Simulation summary

Calculations on BaAu2SiSe2Te2 in #5 (in the BaAg2SiSe2Te2 lattice) with HSE12s (remark: without LO-TO splitting) yield a highest zone-center phonon frequency of 408 cm-1. With HSE06, we obtain for Ag3AuTeSe in #146 (-1.6% (0001) biaxial strain) (remark: without LO-TO splitting) a highest zone-center phonon frequency of 196 cm-1. Calculations on BiTeF in #186 with r²SCAN (remark: without LO-TO splitting) yield a highest zone-center phonon frequency of 213 cm-1. With HISS, we obtain for Ca2SnO4 in Pbam (remark: without LO-TO splitting) a highest zone-center phonon frequency of 666 cm-1. With PET-MAD-S 1.6 (machine-learned potential), we obtain for TiRh3 in #221 (-3% uniaxial deformation along [111]) (remark: without LO-TO splitting) a highest zone-center phonon frequency of 249 cm-1. Calculations on AlBN2 in #160 with PBEsol (remark: without LO-TO splitting) yield a highest zone-center phonon frequency of 1151 cm-1. With r²SCAN, we obtain for In2C3N6 in C2/m (+1.5% uniaxial strain along [100]) (remark: without LO-TO splitting) a highest zone-center phonon frequency of 2119 cm-1. Calculations on YAgSSe in #35 with r²SCAN (remark: without LO-TO splitting) yield a highest zone-center phonon frequency of 296 cm-1. Calculations on TlSbTeO6 in #149 (-1% (0001) biaxial strain) with r²SCAN (remark: without LO-TO splitting) yield a highest zone-center phonon frequency of 689 cm-1. With PBEsol, we obtain for InAlPAs in #156 (remark: without LO-TO splitting) a highest zone-center phonon frequency of 407 cm-1. Calculations on MgZn2PBr3 in #6 (in the CdZn2PBr3 lattice) with PBEsol (remark: without LO-TO splitting) yield a highest zone-center phonon frequency of 394 cm-1. With r²SCAN, we obtain for Ca2Rh3Ni in #166 (+1% uniaxial deformation along [1-100]) (remark: without LO-TO splitting) a highest zone-center phonon frequency of 255 cm-1.